DFT results

Formula, Space group, Theory, Density [g/cm³], Energy above competing phases [meV/atom], Cohesive energy [eV/atom]
K3Ag3Bi2, "R-3m, rhombohedral", r²SCAN+rVV10, 5.75, 6, 2.48